r2SCAN+rVV10//rev-vdW-DF2 predicts that the surface reaction ZrF2* + H* → ZrF* + HF* on D0₂₃-structured ZrAl3(110) terminated by Al (remark: this method puts whole depositions too far uphill) has an energy change of the surface reaction, each species adsorbed on its own of 2.20 eV.
RPBE//rev-vdW-DF2 predicts that the reaction CNH* → NH* + C* on Al-terminated Ni2Al3(10-11) (remark: not checked against measurements) has an energy change of the surface reaction, each species adsorbed on its own of -1.55 eV.
RPBE//r2SCAN+rVV10 predicts that the reaction O-H* + Ga(NEt2)3 → O-Ga(NEt2)2* + HNEt2 (first ligand exchange) on hydroxyl-covered β-Ga2O3(010) surface bearing 5.8 terminal and 5.8 bridging OH groups nm⁻² (1.37 nm² supercell) (remark: not checked against measurements; other bonds change too) has a reaction energy with both reactants and products at infinite separation of 0.95 eV and an energy cost of desorbing the gaseous product from the surface of 0.14 eV.
HSE06-D3(BJ)//r2SCAN+rVV10 predicts that the etch step (*Si)(*SiF)2SiF + F2(g) → (*SiF)2SiF2 + *SiF (F2 breaking the Si-Si back bond) on F/Si(110) at a coverage of one F on every top-layer Si atom (cell area 1.25 nm²) (remark: not checked against measurements) has a relative energy of the product (separated reactants = 0) of -7.04 eV.
optB88-vdW//rev-vdW-DF2 gives the reaction Cu(CF3C(O)CC(CF3)O)(cod)* → Cu(cod)* + CF3C(O)CC(CF3)O* on Al/Cu-terminated θ-CuAl2(101) (cod: 1,5-cyclooctadiene) (remark: this method puts whole depositions too far uphill) an energy change of the surface reaction, each species adsorbed on its own of -0.84 eV.
RPBE//rev-vdW-DF2 predicts that the dissociation of adsorbed CH3CH2I into adsorbed CH3CHI and H on the Rh(111) surface precovered with 1.9 MeCp ligands per nm² (supercell area of 1.57 nm²) (remark: not checked against measurements; an adsorbed state may be short-lived) has an energy change of the surface reaction, each species adsorbed on its own of 1.00 eV.
r2SCAN+rVV10//rev-vdW-DF2 gives the reaction Ni(dmap)* → Ni* + dmap* on Al-terminated NiAl(100) (dmap: 1-dimethylamino-2-propoxide) (remark: this method puts whole depositions too far uphill) an energy change of the surface reaction, each species adsorbed on its own of 0.30 eV.
rev-vdW-DF2//r2SCAN+rVV10 predicts that the etch step *Ni + *I → NiI(g) (the Ni is an adatom, and takes I from the terrace) on Ni(111) + 1.2 I nm⁻² (terrace) (0.83 nm² supercell) (remark: not checked against measurements) has a reaction energy with the adsorbed products as the final state of 0.00 eV and a reaction energy to the adsorbed product in its lowest form found of -0.11 eV.
RPBE//rev-vdW-DF2 predicts that the surface reaction Al(CH3)2Cl* → Al(CH3)Cl* + CH3* on η2 CuAl(001) (Al/Cu termination, b < c < a setting) (remark: this method puts whole depositions too far uphill) has an energy change of the surface reaction, each species adsorbed on its own of -0.18 eV.
optB88-vdW//rev-vdW-DF2 gives Si2H6(ads) → SiH3SiH2(ads) + H(ads) over EtCp-precovered (1.9 per nm²) Co/Si-terminated CoSi(100) (supercell area of 1.56 nm²) (remark: not checked against measurements; it may split as it lands) an energy change of the surface reaction, each species adsorbed on its own of -0.28 eV.
r2SCAN+rVV10//rev-vdW-DF2 predicts that the reaction MoH2Cp2* → MoH2(cyclo[CCHCHCHCH])(Cp)* + H* on Mo(110) (remark: this method puts whole depositions too far uphill; an adsorbate's ring lies on the surface, and has nearly left its metal) has an energy change of the surface reaction, each species adsorbed on its own of -0.84 eV.
optB88-vdW//rev-vdW-DF2 predicts that MoCl3* dissociation to MoCl2* + Cl* over Si-precovered, Si-terminated Mo3Si(110) (17.7 adatoms/nm²) (supercell area of 1.35 nm²) (remark: this method puts whole depositions too far uphill; the surface itself rearranges; an adsorbed state may be short-lived; the search may have missed a lower arrangement of the layer) has an energy change of the surface reaction, each species adsorbed on its own of -0.63 eV.
HSE06-D3(BJ)//r2SCAN+rVV10 gives the ligand transfer O* + BBr3 → O-BBr2* + Br*, which hands Br to a top Mg atom (originally bonded to 5 O) on bare MgO(100) surface (1.41 nm² supercell) (remark: not checked against measurements; the ligand ends on another atom) an energy of reaction, separated reactants to product of -2.09 eV.
RPBE//rev-vdW-DF2 predicts that metal–ligand bond scission on Ir(100) (Ir(cyclo[CCHCHCHCH])(cod)* → Ir(cod)* + cyclo[CCHCHCHCH]*) (cod: 1,5-cyclooctadiene) (remark: this method puts whole depositions too far uphill; an adsorbate's ring lies on the surface, and has nearly left its metal) has an energy change of the surface reaction, each species adsorbed on its own of 0.00 eV.
RPBE//rev-vdW-DF2 gives the reaction Zr(CH3O)(MeCp)2(CH3)* → Zr(CH3O)(MeCp)2* + CH3* on Si-terminated ZrSi2(021) (axes c < a < b) (remark: this method puts whole depositions too far uphill) an energy change of the surface reaction, each species adsorbed on its own of -0.54 eV.
rev-vdW-DF2 predicts that scission of surface-bound CH3NH2 into surface-bound CH3 and NH2 on the Al/Ru termination of RuAl(110) (remark: not checked against measurements) has an energy change of the surface reaction, each species adsorbed on its own of -0.18 eV.
r2SCAN+rVV10 predicts that the reaction Si-CH3 + HBr → Si-Br + CH4 of one molecule with one Si-CH3 bond in Si40C44H60 model of a-SiC:H at 42 at% H (one representative site: d(Si–C) = 1.86 Å, attacked Si neighbors 4 C, leaving C neighbors 3 H + 1 Si, ∠Si–C–X = 107°, 113°, 114° from this bond) (remark: this method missed its lab check on reaction energies; the glass is a bond-switching model) has a net reaction energy (zero at infinitely separated molecule and glass, byproduct evolved as free gas, exothermic negative) of -1.19 eV.
PBE0-D3(BJ) on r2SCAN+rVV10 geometries gives the reaction Ge-Ge + H2O → Ge-OH + H-Ge of one molecule with one Ge-Ge bond in GeSe in the amorphous state (on average for 3 bonds taken as representative) (remark: the same calculation in r2SCAN+rVV10 missed its lab check on reaction energies; a learned potential made the glass; many such bonds gave no path; at some sites the attacked bond doesn't fully break; at some sites it includes a lasting rearrangement of the glass) an overall reaction energy from the free gas molecule and guest-free glass to the product (negative if downhill) of 0.93 eV.
rev-vdW-DF2 predicts that the reaction Ti(N(CH3)2)3(Cp)* + H* → Ti(N(CH3)2)2(Cp)* + HN(CH3)2* on N/Ti-terminated TiN(100) (remark: this method puts whole depositions too far uphill) has an energy change of the surface reaction, each species adsorbed on its own of -2.09 eV.
rev-vdW-DF2 on r2SCAN+rVV10 geometries gives the reaction Si-C + HBr → Si-Br + H-C of one molecule with one Si-C bond in amorphous silicon oxycarbide with 9% C and no H (modelled as Si42C10O64) (at one 1.89 Å bond picked as typical, with the attacked Si bonded to 2 O and 2 C, and the leaving C to 4 Si at angles of 82°, 112° and 120° to the bond) (remark: the same calculation in r2SCAN+rVV10 missed its lab check on reaction energies; the glass is a bond-switching model) an overall reaction energy from the free gas molecule and guest-free glass to the product (negative if downhill) of 1.36 eV.
rev-vdW-DF2//r2SCAN+rVV10 predicts that the reaction O-H* + O-Ni(acac)* → (O)2Ni* + Hacac (later ligand exchange; following O-H* + Ni(acac)2 → O-Ni(acac)* + Hacac; the grafted Ni is bonded to one O, one OH and one Si of the surface) on amorphous SiO2 with an areal OH density of 4.1 groups/nm² (1.45 nm² supercell) (remark: not checked against measurements; a structure isn't fully relaxed; one patch of a glass that a learned potential made) has an energy of reaction to the separated products, best of the sites examined of 2.57 eV.
rev-vdW-DF2//r2SCAN+rVV10 predicts that the reaction NMe2* → NMe* + CH3* (ligand's decomposition on a metal; following HNMe2 → NMe2* + H) on unpassivated Cu(111) surface (0.88 nm² supercell) (remark: not checked against measurements) has a reaction energy of 0.46 eV and a best-site reaction energy to the product, among the sites sampled of 0.42 eV.
rev-vdW-DF2 predicts that the reaction Hf(N(CH3)2)3(NH3)(Cp)* → Hf(HN(CH3)2)(N(CH3)2)2(NH2)(Cp)* on Hf/N-terminated HfN(100) (remark: this method puts whole depositions too far uphill) has an energy change of the surface reaction, each species adsorbed on its own of -0.80 eV.
rev-vdW-DF2//r2SCAN+rVV10 gives the ligand transfer F* + In(CH3)3 → CH3* + InF(CH3)2, which hands CH3 to a top Mg atom (originally bonded to 5 F) on MgF2 (110) surface (1.58 nm² supercell) (remark: not checked against measurements; the ligand ends on another atom) an energy of the separated products relative to the separated reactants of 1.63 eV.
ωB97M-V//r2SCAN+rVV10 predicts that the ligand transfer O* + NbF5 → O-NbF4* + F*, which hands F to a top Al atom (originally bonded to 3 O) on adsorbate-free amorphous Al2O3 (1.11 nm² supercell) (remark: not checked against measurements; one patch of a glass that a learned potential made; the ligand ends on another atom) has an E_rxn at the lowest-energy site found, separated reactants → product of -3.62 eV.
r2SCAN+rVV10 predicts that the reaction O-H* + WCl5 → O-WCl4* + HCl (first ligand exchange) on hydroxylated monoclinic HfO2(-111) with 2.3 terminal and 2.3 bridging OH/nm² (1.31 nm² supercell) (remark: not checked against measurements; a surface atom is also pulled from its site) has a reaction energy for the lowest-energy site found, between separated reactants and separated products of -2.49 eV.
rev-vdW-DF2 predicts that RhCl2* dissociation to RhCl* and Cl* on the Al/Rh-terminated RhAl(110) surface at a preadsorbed AlCl coverage of 5.9 nm⁻² (supercell area of 1.01 nm²) (remark: this method puts whole depositions too far uphill; the layer rearranges into a higher form than its reference, and a lower one may exist; an adsorbed state may be short-lived) has an energy change of the surface reaction, each species adsorbed on its own of -2.64 eV.
r2SCAN+rVV10 predicts that the reaction La-O + HCl → La-Cl + H-O of one molecule with one La-O bond in LaAlO3 in the amorphous state (attack on the La of an LaO6 unit at one 2.28 Å bond chosen for a low saddle point, leaving O shared by 3 La at 103° and 114° to that bond) (remark: this method missed its lab check on reaction energies; a learned potential made the glass; other bonds change too; the search is unsure in glasses with a metal; the molecule falls apart with no barrier; the attacked bond doesn't fully break) has an overall reaction energy from the free gas molecule and guest-free glass to the product (negative if downhill) of -1.29 eV.
optB88-vdW//rev-vdW-DF2 predicts that the reaction Ta(CH3)3(NH)Cl2* → Ta(CH3)3Cl2* + NH* on N-terminated ε-TaN(10-11) (remark: this method puts whole depositions too far uphill) has an energy change of the surface reaction, each species adsorbed on its own of -1.17 eV.
r2SCAN+rVV10//rev-vdW-DF2 gives *PFO → *PF + *O over Co(0001) (remark: not checked against measurements) an energy change of the surface reaction, each species adsorbed on its own of -0.05 eV.
r2SCAN+rVV10 gives the reaction Si-Si + HCl → Si-Cl + H-Si of one molecule with one Si-Si bond in silicon-rich hydrogenated amorphous silicon nitride (SiN:H) with 13% H (modelled as Si52N56H16) (mean over 3 typical bonds) (remark: this method missed its lab check on reaction energies; the glass is a bond-switching model; many such bonds gave no path; at some sites the attacked bond doesn't fully break) an overall reaction energy from the free gas molecule and guest-free glass to the product (negative if downhill) of 0.83 eV.
rev-vdW-DF2 predicts that the surface reaction CCHCH2CHC* + O* ⟶ CCHCHCHC* + OH* on the Pt(111) slab (remark: not checked against measurements) has an energy change of the surface reaction, each species adsorbed on its own of 0.15 eV.